Simulation summary

Crystal  Space group  Case  Functional  Volume [A^3/atom]
Cd2Zn3Se3Te2  R3m  at 1.5 GPa  Stillinger-Weber (force field)  26.2